formula	space group	system	theory	remark	result
TiTa8	I4/mmm, no. 139	(100) face, 4.9 Å film	DFT-PBEsol	-	surface energy γ 2.72 J m⁻²
HfZrMoZn	P4mm	V substituting for Zr, 1 in 8	DFT-r2SCAN	-	cell length a 3.372 angstrom; c 6.377 angstrom; average nearest-neighbor distance at the 14-coordinate dopant site 3.001 angstrom; relative variation of the volume per atom -1.552 %
Cs2BaSn2S4	C2/m, no. 12	-	r²SCAN+SOC	-	CBM effective mass 0.44 mₑ
ZrTa3C4	I4/mmm	-	WC	-	density of states N(E) averaged over approximately EF ± 0.4 eV 0.303 states/eV per atom
HfZr7N8O4	Imm2, no. 44	-	DFT-r2SCAN	doubtful	CBM effective mass 0.37 mₑ
Al6C3N2	R-3m, no. 166	copper atom occupying an aluminum lattice site (CuAl) (next to 3 C), 4.17% Cu	DFT-PBEsol	doubtful	total spin moment per cell 0.238 Bohr magnetons; max. atomic spin moment ms 0.033 Bohr magnetons
Pt5Se2S2	Pc, no. 7	-	DFT-PBEsol	-	E_form -0.35 eV per atom
Hf5S3Se7	P3m1	-	rev-vdW-DF2	-	calculated max. energy gap near EF 0.266 eV; calculated E_LUMO − E_HOMO 0.266 eV
Ca3ZnN	Pm-3m, no. 221	sulfur atom occupying a nitrogen lattice site (SN), 1 in 8	r²SCAN+D3(BJ)-ATM	-	density of states N(E) averaged over approximately EF ± 0.4 eV 0.596 states/eV per atom
Hf2ZrTiN2	Amm2	-	DFT (LDA)	-	calculated band gap 0.00 eV
AgCuAl3	I4mm, no. 107	-	PET-OMat-S (machine-learned potential)	-	V/N 15.4 A^3/atom
LuAuSi	P-6m2, no. 187	gallium atom occupying a silicon lattice site (GaSi), 1 in 8	r²SCAN+SOC	-	density of states N(E) averaged over approximately EF ± 0.4 eV 0.164 states/eV per atom